First-principles data

Crystal	Case	Theory	Remark	Result
gaseous BEtCl2	name: dichloro(ethyl)borane	B2GP-PLYP-D3(BJ)//ωB97X-D3(BJ)	not checked against measurements; the ion is at best metastable	AEA 0.02 eV; anion vertical detachment energy 1.13 eV
gaseous GaMe(NMe2)2	name: bis(dimethylamido)(methyl)gallium	B2GP-PLYP-D3(BJ)//ωB97X-D3(BJ)	not checked against measurements; the ion is at best metastable	AEA -0.14 eV; anion vertical detachment energy 0.71 eV
gaseous TaHCl2	name: dichlorohydridotantalum	r²SCAN-D4//ωB97X-D3(BJ)	not checked against measurements; a ground state's spin is unsure	AEA 1.10 eV; anion vertical detachment energy 1.51 eV
gaseous SiH3(OAc)	name: (acetato)silane	r²SCAN-D4//ωB97X-D3(BJ)	not checked against measurements; the ion is at best metastable	AEA -0.37 eV; anion vertical detachment energy 1.43 eV
gaseous Rh(acac)(cod)	name: (acetylacetonato)(1,5-cyclooctadiene)rhodium	PBE0-D3(BJ)//ωB97X-D3(BJ)	not checked against measurements; the ion is at best metastable	AEA -0.08 eV; anion vertical detachment energy 0.73 eV
gaseous In(C5Me5)	name: (pentamethylcyclopentadienyl)indium	r²SCAN-D4//ωB97X-D3(BJ)	not checked against measurements; the ion is at best metastable	AEA -0.11 eV; anion vertical detachment energy 0.31 eV
gaseous Li(O2CH)	name: (formato)lithium	CCSD(T)//ωB97X-D3(BJ)	not checked against measurements; more diffuse functions might bind the anion more	AEA 0.21 eV; anion vertical detachment energy 0.24 eV
gaseous CF3C(O)C(CF3)2	-	ωB97M-V//ωB97X-D3(BJ)	not checked against measurements	AEA 4.11 eV
gaseous B(CH2tBu)Cl2	name: dichloro(neopentyl)borane	B2GP-PLYP-D3(BJ)//ωB97X-D3(BJ)	not checked against measurements	AEA 0.11 eV; anion vertical detachment energy 1.16 eV
gaseous SiF4	name: silicon tetrafluoride	B2GP-PLYP-D3(BJ)//ωB97X-D3(BJ)	the ion is at best metastable	AEA -0.42 eV
gaseous Ti(NCO)3	name: tris(isocyanato)titanium	ωB97M-V//ωB97X-D3(BJ)	not checked against measurements	AEA 2.21 eV
gaseous GeMe3Cl	name: chlorotrimethylgermane	PBE0-D3(BJ)//ωB97X-D3(BJ)	not checked against measurements; the ion is at best metastable; a dipole-bound anion wouldn't show in this basis	adiabatic electron affinity for forming the anion as weakly bound fragments -0.42 eV
gaseous CH3CF2	name: 1,1-difluoroethyl radical	PBE0-D3(BJ)//ωB97X-D3(BJ)	this method's mean absolute error is over its lab check's limit	AEA 0.47 eV
gaseous TeCl3	name: tellurium trichloride	PBE0-D3(BJ)//ωB97X-D3(BJ)	this method's mean absolute error is over its lab check's limit	AEA 3.64 eV
gaseous SSCl	name: chlorosulfidosulfur	ωB97M-V//ωB97X-D3(BJ)	not checked against measurements; a ground state's spin is unsure	AEA 2.27 eV
gaseous CH3OC(CF3)2	-	ωB97M-V//ωB97X-D3(BJ)	not checked against measurements	AEA 2.21 eV
gaseous CH3Cl	name: chloromethane	CCSD(T)//ωB97X-D3(BJ)	not checked against measurements	adiabatic electron affinity for forming the anion as weakly bound fragments 0.19 eV; anion vertical detachment energy (anion consists of loosely bound fragments) 3.71 eV
gaseous IrCp(NCMe)	name: (acetonitrile)(cyclopentadienyl)iridium	B2GP-PLYP-D3(BJ)//ωB97X-D3(BJ)	not checked against measurements; spin-contaminated	AEA 0.77 eV; anion vertical detachment energy 1.13 eV
gaseous LaOF	name: fluorooxolanthanum	B2GP-PLYP-D3(BJ)//ωB97X-D3(BJ)	not checked against measurements; the ion may have a lower form	AEA 0.80 eV; anion vertical detachment energy 0.91 eV
gaseous P(SiH3)3	name: tris(silyl)phosphine	CCSD(T)//ωB97X-D3(BJ)	not checked against measurements; the ion is at best metastable	AEA -0.11 eV; anion vertical detachment energy 1.44 eV
gaseous Zn(NHMe)2	name: bis(methylamido)zinc	PBE0-D3(BJ)//ωB97X-D3(BJ)	not checked against measurements; the ion is at best metastable	AEA -0.16 eV; anion vertical detachment energy 0.87 eV
gaseous BCl3(NMe3)	name: trichloro(trimethylamine)boron	r²SCAN-D4//ωB97X-D3(BJ)	not checked against measurements; the ion is at best metastable; a dipole-bound anion wouldn't show in this basis	adiabatic electron affinity for forming the anion as weakly bound fragments -0.35 eV
gaseous SO2F	name: fluorodioxosulfur	CCSD(T)//ωB97X-D3(BJ)	-	AEA 3.88 eV
gaseous Ti(NH2)3	name: triamidotitanium	ωB97M-V//ωB97X-D3(BJ)	not checked against measurements; a ground state's spin is unsure; spin-contaminated; more diffuse functions might bind the anion more; the ion is at best metastable	AEA -0.14 eV; anion vertical detachment energy 0.18 eV
gaseous (CH3)2CHNHCHNC(CH3)2	-	ωB97M-V//ωB97X-D3(BJ)	not checked against measurements	AEA 0.04 eV
gaseous GeH3(SMe)	name: (methanethiolato)germane	r²SCAN-D4//ωB97X-D3(BJ)	not checked against measurements; the ion is at best metastable	AEA -0.11 eV; anion vertical detachment energy 1.36 eV
gaseous TePh	name: phenyltellurium	ωB97M-V//ωB97X-D3(BJ)	not checked against measurements	AEA 2.03 eV
gaseous CH3SO2	-	ωB97M-V//ωB97X-D3(BJ)	not checked against measurements	AEA 2.46 eV
gaseous Se(vinyl)2	name: divinylselenium	ωB97M-V//ωB97X-D3(BJ)	not checked against measurements; the ion is at best metastable	AEA -0.73 eV; anion vertical detachment energy 0.99 eV
gaseous BH(NEtMe)	name: (ethylmethylamido)hydridoboron	PBE0-D3(BJ)//ωB97X-D3(BJ)	not checked against measurements; the ion is at best metastable	AEA -0.21 eV; anion vertical detachment energy 0.04 eV
gaseous CoMe	name: methylcobalt	B2GP-PLYP-D3(BJ)//ωB97X-D3(BJ)	not checked against measurements; spin-contaminated; an electronic state is unsure; a ground state's spin is unsure	AEA 0.73 eV
gaseous SO	name: sulfur monoxide	r²SCAN-D4//ωB97X-D3(BJ)	this method's mean absolute error is over its lab check's limit	AEA 0.99 eV